DFT results

- Cu3KSe2 [P-3m1]: PBEsol enthalpy of formation -0.4 eV atom⁻¹
- In6Au2AgNi3 [R-3]: PET-OMat-S (machine-learned potential) enthalpy of formation -0.1 eV atom⁻¹
- CaKAs [P4/nmm]: r²SCAN enthalpy of formation -1.0 eV atom⁻¹
- Zr2N2O [I4/mmm]: LDA enthalpy of formation -2.4 eV atom⁻¹
- GaAuNb4C2 [P-6m2]: PET-MAD-S 1.6 (machine-learned potential) enthalpy of formation -0.6 eV atom⁻¹
- CuAgSc2 [Cmcm]: N12 enthalpy of formation -0.2 eV atom⁻¹
- ZnYSn2 [I4/mmm]: r²SCAN+D3(BJ)+SOC enthalpy of formation -0.4 eV atom⁻¹
- chalcopyrite MgSiAs2 [I-42d]: rMS-RPBEl enthalpy of formation -0.3 eV atom⁻¹
- Zn2Au2YMg [P-3m1]: revTPSS enthalpy of formation -0.5 eV atom⁻¹
- GaCdAsSe [R3m]: MACE-MPA-0 (machine-learned potential) enthalpy of formation -0.4 eV atom⁻¹
- Co5MnAs [P4/mmm]: PBEsol (remark: doubtful) enthalpy of formation 0.0 eV atom⁻¹
- Co2PdSi2 [P4/mbm]: r²SCAN enthalpy of formation -0.4 eV atom⁻¹